Computed values

reaction of adsorbed cyclo[CH(O)CHCHCHCHCH] with adsorbed O to adsorbed cyclo[CCHCHCH(O)CHCH] and OH on Mo(110) by harmonic transition-state theory on optB88-vdW//rev-vdW-DF2 (remark: the same calculation in rev-vdW-DF2 missed its lab check on barriers) → log10 of the forward rate constant in s⁻¹ at 200 °C, per site at unit coverages -4.9, log10 of the forward rate constant in s⁻¹ at 300 °C, per site at unit coverages -1.8, log10 of the forward rate constant in s⁻¹ at 400 °C, per site at unit coverages 0.4, lg(k_rev/s⁻¹) at 300 °C, site-normalised, unit coverages 8.5
reaction Ru(acac)(CO)2* → Ru(acac)(CO)* + CO* on Ru(10-11), acac: acetylacetonate by harmonic transition-state theory on rev-vdW-DF2 (remark: this method missed its lab check on barriers; only an estimate, as no saddle converged) → decadic logarithm of the forward rate coefficient in s⁻¹ at 200 °C 12.3, decadic logarithm of the forward rate coefficient in s⁻¹ at 300 °C 12.4, decadic logarithm of the forward rate coefficient in s⁻¹ at 400 °C 12.5, lg(k_rev/s⁻¹) at 300 °C, site-normalised, unit coverages 8.4
the reaction Ir(MeCp)* + O* → Ir* + cyclo[C(CH3)(O)CHCHCHCH]* on Ir(111) by harmonic transition-state theory on optB88-vdW//rev-vdW-DF2 (remark: the same calculation in rev-vdW-DF2 missed its lab check on barriers; the saddle is only one stage's, and another may be higher; a much lower path may exist; DFT didn't follow the whole path) → log10 of the forward rate constant in s⁻¹ at 200 °C, per site at unit coverages -8.7, log10 of the forward rate constant in s⁻¹ at 300 °C, per site at unit coverages -5.2, log10 of the forward rate constant in s⁻¹ at 400 °C, per site at unit coverages -2.7, lg(k_rev/s⁻¹) at 300 °C, site-normalised, unit coverages 6.8
CF3CHO* → CF3CO* + H* on Rh(111) by harmonic transition-state theory on r2SCAN+rVV10//rev-vdW-DF2 (remark: the same calculation in rev-vdW-DF2 missed its lab check on barriers; the slab's lower magnetic state isn't used) → decadic logarithm of the forward rate coefficient in s⁻¹ at 200 °C 11.3, decadic logarithm of the forward rate coefficient in s⁻¹ at 300 °C 11.5, decadic logarithm of the forward rate coefficient in s⁻¹ at 400 °C 11.7, lg(k_rev/s⁻¹) at 300 °C, site-normalised, unit coverages 5.9, log10 of the reactive sticking coefficient at 300 °C 0.0
the reaction C2H4* → 2 CH2* on Si/Ti-terminated C54-TiSi2(131) (axes a < b < c) by harmonic transition-state theory on r2SCAN+rVV10//rev-vdW-DF2 (remark: the same calculation in rev-vdW-DF2 missed its lab check on barriers) → decadic logarithm of the forward rate coefficient in s⁻¹ at 200 °C -1.2, decadic logarithm of the forward rate coefficient in s⁻¹ at 300 °C 1.4, decadic logarithm of the forward rate coefficient in s⁻¹ at 400 °C 3.2, lg(k_rev/s⁻¹) at 300 °C, site-normalised, unit coverages -3.2, log10 of the reactive sticking coefficient at 300 °C -3.1